Computed values

(0001) surface of β-Si3N4 terminated by NH2 (6.0 nm⁻²) and NH (6.0 nm⁻²), etch step (*N)2(*NH)ZrF + HF(g) + H2O(g) → (*N)2ZrF2···*NH2 + H2O(g) (HF adding across the Zr-N back bond (to *NH), with H2O as the proton's relay; Zr in place of the reacting Si atom; the site also has a dative bond to *NH), 1.50 nm² supercell; r2SCAN+rVV10; equilibrium length of the product's new Zr-F bond: 2.01 Å; equilibrium length of the product's new N-H bond: 1.03 Å